First-principles data

G0W0@ωB97X-D3(BJ)//ωB97X-D3(BJ) run on gaseous In(NEtMe)2, name: bis(ethylmethylamido)indium (remark: not checked against measurements) finished: IE of occupied level 19, numbered from the top with degenerate levels merged = 23.3 eV, IE of occupied level 20, numbered from the top with degenerate levels merged = 23.6 eV, IE of occupied level 21, numbered from the top with degenerate levels merged = 23.9 eV, IE of occupied level 22, numbered from the top with degenerate levels merged = 23.9 eV, IE of occupied level 23, numbered from the top with degenerate levels merged = 26.9 eV